{"formula": "rhombohedral Co₃Cu₃S₈", "sg": "R3̄m, #166", "case": "Ni_{Cu} (6-fold site), 1 of 6 replaced", "xc": "MACE-MPA-0 (machine-learned potential)", "substitution energy [eV]": -1.2}
{"formula": "tetragonal FeRh₂Co", "sg": "I4̄m2, #119", "case": "(100)-oriented surface, 5.5-Å-thick slab", "xc": "BLYP", "density of states within about 0.2 eV of the Fermi level [states/eV per atom]": 1.550, "spin polarisation near the Fermi level [%]": -19.00, "largest spin moment on one atom [μB]": 3.118}
{"formula": "Ti2Au2C", "sg": "R-3m", "xc": "PET-OMAD-S (machine-learned potential)", "energy of formation [eV/atom]": -0.6}
{"formula": "orthorhombic KTlCu₂Cl₄", "sg": "I222, #23", "case": "(010)-oriented surface, 11.0-Å-thick slab", "xc": "hybrid DFT (HSE06)", "calculated band gap [eV]": 4.2}